First-principles data

formula; case; method; remark; initial-state contribution to the O 1s core-level shift relative to the substrate peak [eV]
am-SiO2 with a surface concentration of 4.1 Si-CH3 moieties per nm²; "O atom (in O2; bonded to O, and to C of the surface) of reacted O3 (split into CH3O (with CH3 from the slab, with no bond to the surface) and O2 (on C and Si)), θ = 0.69 nm⁻²"; r2SCAN ΔSCF on r2SCAN+rVV10 geometries; "its lab check passed, but had no case like this; one small patch, and a learned potential made the glass; other products may be lower"; 1.56